{"formula": "(112) AlBa3O5 surface", "sg": "#140", "xc": "r2SCAN+rVV10", "WF [eV]": 3.05}
{"formula": "Ba3NaSbO6", "sg": "#167", "xc": "HSE06", "enthalpy of formation [eV/atom]": -2.33}